## Sc3PdAu2In3 [P-62m]
DFT-r2SCAN results
remark: metallic, and in good metals electrons carry most of the heat
Pugh's ratio B/G: 2.13
longitudinal speed of sound: 4.33 km s⁻¹
sound velocity vT (shear mode): 2.33 km s⁻¹
mean acoustic wave velocity: 2.60 km s⁻¹
Debye temp.: 285 K
minimum lattice thermal conductivity κ_min: 0.68 W m⁻¹ K⁻¹

## C12H14N2OS [P-1]
r²SCAN+rVV10 results
Pugh's ratio B/G: 2.34
longitudinal speed of sound: 3.70 km s⁻¹
sound velocity vT (shear mode): 1.93 km s⁻¹
mean acoustic wave velocity: 2.16 km s⁻¹
Debye temp.: 307 K
minimum lattice thermal conductivity κ_min: 0.96 W m⁻¹ K⁻¹

## Nb8W [I4/mmm]
DFT-r2SCAN results
remark: metallic, and in good metals electrons carry most of the heat
Pugh's ratio B/G: 7.03
longitudinal speed of sound: 4.78 km s⁻¹
sound velocity vT (shear mode): 1.65 km s⁻¹
mean acoustic wave velocity: 1.88 km s⁻¹
Debye temp.: 215 K
minimum lattice thermal conductivity κ_min: 0.66 W m⁻¹ K⁻¹

## La4Rh2Ir [Fdd2]
DFT-r2SCAN results
remark: metallic, and in good metals electrons carry most of the heat
Pugh's ratio B/G: 3.54
longitudinal speed of sound: 3.19 km s⁻¹
sound velocity vT (shear mode): 1.45 km s⁻¹
mean acoustic wave velocity: 1.63 km s⁻¹
Debye temp.: 159 K
minimum lattice thermal conductivity κ_min: 0.36 W m⁻¹ K⁻¹

## La3Zn3Si [Imm2]
DFT-r2SCAN results
remark: metallic, and in good metals electrons carry most of the heat
Pugh's ratio B/G: 2.15
longitudinal speed of sound: 3.83 km s⁻¹
sound velocity vT (shear mode): 2.05 km s⁻¹
mean acoustic wave velocity: 2.29 km s⁻¹
Debye temp.: 231 K
minimum lattice thermal conductivity κ_min: 0.51 W m⁻¹ K⁻¹

## SrHfF6 [P21/c]
DFT-r2SCAN results
Pugh's ratio B/G: 2.91
longitudinal speed of sound: 3.91 km s⁻¹
sound velocity vT (shear mode): 1.90 km s⁻¹
mean acoustic wave velocity: 2.13 km s⁻¹
Debye temp.: 252 K
minimum lattice thermal conductivity κ_min: 0.67 W m⁻¹ K⁻¹

## Y7Ir2S2 [Imm2]
DFT-r2SCAN results
remark: metallic, and in good metals electrons carry most of the heat
Pugh's ratio B/G: 2.03
longitudinal speed of sound: 4.27 km s⁻¹
sound velocity vT (shear mode): 2.33 km s⁻¹
mean acoustic wave velocity: 2.60 km s⁻¹
Debye temp.: 268 K
minimum lattice thermal conductivity κ_min: 0.60 W m⁻¹ K⁻¹

## RbY3F10 [Fm-3m]
DFT-r2SCAN results
Pugh's ratio B/G: 2.05
longitudinal speed of sound: 5.84 km s⁻¹
sound velocity vT (shear mode): 3.17 km s⁻¹
mean acoustic wave velocity: 3.54 km s⁻¹
Debye temp.: 438 K
minimum lattice thermal conductivity κ_min: 1.2 W m⁻¹ K⁻¹